DFT results

formula	symmetry	case	functional	result
IrNiSi$_{4}$	No. 166	-	r2SCAN	a 3.917 Å; lattice parameter c 19.22 Å; density 7.087 g/cm^3; mean nearest-neighbour distance 2.362 Å; shortest bond length from Si to its first coordination sphere 2.328 Å; distance from Si to its farthest first-shell neighbor 2.758 Å
CsOsBr6	R-3m	at 4 GPa	HSE06	a 6.834 Å; lattice parameter c 18.44 Å; density 5.362 g/cm^3; mean nearest-neighbour distance 2.602 Å; shortest bond length from Cs to its first coordination sphere 3.806 Å; distance from Cs to its farthest first-shell neighbor 3.806 Å
Cd$_{2}$Sn$_{2}$AsSb$_{3}$	No. 5	-2.25% biaxial strain in the (100) plane	r2SCAN	a 14.45 Å; b-axis lattice constant 6.340 Å; lattice parameter c 6.308 Å; density 5.741 g/cm^3; mean nearest-neighbour distance 2.704 Å; shortest bond length from As to its first coordination sphere 2.645 Å
Mg$_{3}$Pb$_{4}$S$_{7}$	No. 166	at 3 GPa	r2SCAN	a 3.894 Å; lattice parameter c 69.33 Å; density 6.162 g/cm^3; mean nearest-neighbour distance 2.767 Å; shortest bond length from S to its first coordination sphere 2.627 Å; distance from S to its farthest first-shell neighbor 2.929 Å
Ta$_{8}$Ru$_{3}$Zn	No. 123	at 8 GPa	r2SCAN	a 3.180 Å; lattice parameter c 18.94 Å; density 15.74 g/cm^3; mean nearest-neighbour distance 2.724 Å; shortest bond length from Ta to its first coordination sphere 2.689 Å; distance from Ta to its farthest first-shell neighbor 3.229 Å
LaWO$_{4}$	No. 15	+1% biaxial strain in the (010) plane	r2SCAN	a 7.065 Å; b-axis lattice constant 11.49 Å; lattice parameter c 5.173 Å; density 7.782 g/cm^3; mean nearest-neighbour distance 1.993 Å; shortest bond length from O to its first coordination sphere 1.857 Å
Mn$_{3}$AlTe$_{6}$	No. 6	-	PBEsol	a 6.865 Å; b-axis lattice constant 3.951 Å; lattice parameter c 9.655 Å; density 6.178 g/cm^3; mean nearest-neighbour distance 2.656 Å; cell angle beta (conventional cell) 100.6 °
Zr2IrRu3	R-3m	+1.5% biaxial strain in the (0001) plane	r2SCAN	a 5.217 Å; lattice parameter c 12.81 Å; density 11.18 g/cm^3; mean nearest-neighbour distance 2.759 Å; shortest bond length from Ru to its first coordination sphere 2.609 Å; distance from Ru to its farthest first-shell neighbor 2.613 Å